{"compound": "PdS2", "system": "sheet", "method": "DFT-PBEsol", "VBM depth below vacuum [eV]": 5.57}
{"compound": "InTe", "system": "2D sheet, same cell size and shape as InSe", "method": "DFT-PBE", "VBM depth below vacuum [eV]": 4.88}
{"compound": "SnSe", "system": "2D sheet, +2.25% equibiaxial in-plane strain", "method": "HSEsol", "VBM depth below vacuum [eV]": 5.02}
{"compound": "Ga2Te2ClI", "system": "sheet, +3% biaxial strain in its plane", "method": "DFT-PBEsol", "remark": "doubtful", "VBM depth below vacuum [eV]": 6.27}
{"compound": "CoCl2", "system": "2D sheet, +3.6% equibiaxial in-plane strain", "method": "DFT-PBE", "VBM depth below vacuum [eV]": 6.48}
{"compound": "Ge2SSe", "system": "2D sheet, +2.4% equibiaxial in-plane strain", "method": "DFT-r2SCAN", "VBM depth below vacuum [eV]": 4.88}
{"compound": "ZnHgBr4", "system": "sheet", "method": "DFT-PBE", "VBM depth below vacuum [eV]": 6.96}
{"compound": "Bi3SbTe6", "system": "2D sheet", "method": "PBEsol+D3(BJ)", "VBM depth below vacuum [eV]": 5.14}
{"compound": "ScSbSeTe2", "system": "2D sheet, same cell size and shape as AsSbSeTe2", "method": "DFT-HSE06", "VBM depth below vacuum [eV]": 5.54}
{"compound": "Bi2PbSe4", "system": "2D sheet", "method": "DFT-PBE", "VBM depth below vacuum [eV]": 5.97}
{"compound": "SnSb2Te4", "system": "2D sheet", "method": "DFT (LDA)", "VBM depth below vacuum [eV]": 5.10}
{"compound": "GaTe", "system": "2D sheet", "method": "PBE+D4", "VBM depth below vacuum [eV]": 5.32}
{"compound": "Ge4NH4Cl", "system": "2D sheet", "method": "DFT-r2SCAN", "remark": "doubtful", "VBM depth below vacuum [eV]": 4.81}
{"compound": "Sn3MgO4", "system": "sheet, -0.75% biaxial strain in its plane", "method": "DFT-PBEsol", "remark": "doubtful", "VBM depth below vacuum [eV]": 4.75}
{"compound": "Bi2As2SeTe2S3", "system": "2D sheet", "method": "PBE0@PBE", "remark": "doubtful", "VBM depth below vacuum [eV]": 6.16}
{"compound": "Cr2I2ClBr3", "system": "sheet", "method": "SCAN", "remark": "doubtful", "VBM depth below vacuum [eV]": 6.80}
{"compound": "Ge2SeTe", "system": "2D sheet, uniaxially strained in-plane by -2%, normal to a shortest lattice vector", "method": "LDA+SOC", "VBM depth below vacuum [eV]": 4.49}
{"compound": "HfSSe", "system": "sheet", "method": "DFT-HSE06", "VBM depth below vacuum [eV]": 6.21}
{"compound": "ZrHf2S3Se3", "system": "2D sheet, uniaxially strained by +2% along a shortest lattice vector, transverse dimensions unchanged", "method": "DFT-PBE", "VBM depth below vacuum [eV]": 5.84}
{"compound": "MoSSe", "system": "2D sheet", "method": "DFT (LDA)", "VBM depth below vacuum [eV]": 5.65}
{"compound": "W2MoS6", "system": "2D sheet", "method": "DFT-PBEsol", "VBM depth below vacuum [eV]": 5.78}
{"compound": "ZrSe2", "system": "2D sheet", "method": "DFT-PBE", "VBM depth below vacuum [eV]": 5.63}
{"compound": "Mg2PBr", "system": "2D sheet", "method": "RPBE", "remark": "doubtful", "VBM depth below vacuum [eV]": 4.31}
{"compound": "MoO2", "system": "2D sheet", "method": "optB88-vdW", "VBM depth below vacuum [eV]": 7.06}
{"compound": "Sn3ZrS8", "system": "2D sheet, uniaxially strained in-plane by -1.5%, normal to a shortest lattice vector", "method": "DFT-PBE", "VBM depth below vacuum [eV]": 6.67}
{"compound": "Bi4S3Se3", "system": "2D sheet", "method": "DFT-PBE", "VBM depth below vacuum [eV]": 5.80}
{"compound": "Sn3CdO4", "system": "2D sheet", "method": "DFT-r2SCAN", "remark": "doubtful", "VBM depth below vacuum [eV]": 5.39}
{"compound": "Sn2SSe3", "system": "2D sheet", "method": "DFT-HSE06", "VBM depth below vacuum [eV]": 6.57}
{"compound": "InSbTe3", "system": "2D sheet, same cell size and shape as BiSbTe3", "method": "DFT-PBE", "remark": "doubtful", "VBM depth below vacuum [eV]": 5.03}
{"compound": "BiSbSe3", "system": "2D sheet", "method": "DFT-HSE06", "remark": "doubtful", "VBM depth below vacuum [eV]": 6.17}
{"compound": "SnTiHf2S8", "system": "2D sheet, uniaxially strained in-plane by +1.5%, normal to a shortest lattice vector", "method": "HSEsol", "remark": "doubtful: the step to a band edge, which was taken from another method's bands, may not hold here", "VBM depth below vacuum [eV]": 6.95}
{"compound": "CrSBr", "system": "2D sheet, uniaxially strained in-plane by +1.2%, normal to a shortest lattice vector", "method": "MS2", "VBM depth below vacuum [eV]": 6.56}